Cr3Si-type Nb₃Si, vanadium substitutional on Nb, 1 out of 24; r2SCAN; near-Fermi-level density of states (DOS, window half-width ≈ 0.4 eV) 1.030 states/eV per atom
Ga₅N₃Se₂S (space group Pmm2); r2SCAN; crystallographic density D_x 5.538 g/cm3; average nearest-neighbor distance ⟨d_NN⟩ 2.077 Å; lattice constant a 3.442 Å; b-axis lattice constant 10.43 Å; lattice parameter c 4.849 Å; average distance from Se to its 2 nearest neighbors 2.369 Å
CoPdAu₂Sn₄ (space group C2/m), (010) facet, film thickness 8.3 Å; r2SCAN; near-Fermi-level density of states (DOS, window half-width ≈ 0.2 eV) 0.633 states/eV per atom
Cu₃SbSe₄ (space group P-43m), neutral missing Cu atom (VCu), 32-atom supercell; PBEsol; near-Fermi-level density of states (DOS, window half-width ≈ 0.4 eV) 0.503 states/eV per atom
CrPd₅P (space group P4/mmm), neutral missing Cr atom (VCr), 28-atom supercell; PBEsol; near-Fermi-level density of states (DOS, window half-width ≈ 0.4 eV) 0.659 states/eV per atom; near-E_F spin polarization 59.22 %; total spin magnetic moment of the cell 8.853 μ_B; largest local magnetic moment (spin contribution) 3.030 μ_B
AsP, Ge substitutional on As (GeAs) in a sheet, doped with 25% germanium; r2SCAN (remark: doubtful); vacuum work function 5.17 eV
UIr₂Si₂ (space group P4/nmm), (100) facet, film thickness 4.1 Å; r2SCAN (remark: not the ground state); near-Fermi-level density of states (DOS, window half-width ≈ 0.2 eV) 0.426 states/eV per atom; near-E_F spin polarization 35.04 %; largest local magnetic moment (spin contribution) 2.145 μ_B
MgZn₃O₄ (space group Cmmm), Sn substitutional on Zn (SnZn) (site 2 of 2), 1 out of 12; vdW-DF2 (remark: doubtful: it includes the strain energy of another functional's geometry); substitution energy E_sub 2.24 eV
LaFe2PN (space group Cmcm), (100) surface, 5.6 Å film; AM05; vacuum work function 3.32 eV
Ga₂AlAsSb₂ (space group C222); LDA; formation energy from the elements -0.22 eV atom⁻¹
Zn2GaNO2 (space group Cmc21), (100) surface, 4.8 Å film; r2SCAN; calculated direct gap E_g,dir 2.048 eV
HgZn₅Se₃Te₃ (space group P3m1), P substitutional on Se (PSe) (site 2 of 3), 1 out of 12; r2SCAN; substitution energy E_sub 1.92 eV